Computed values

At the DFT (PBE) level, InN<sub>4</sub>Zr<sub>3</sub> (space group Pm-3m, cubic) shows a length of lattice vector a of 4.643 Å, a crystal density of 7.376 g cm⁻³ and a mean distance to the closest neighbouring atom of 2.321 Å.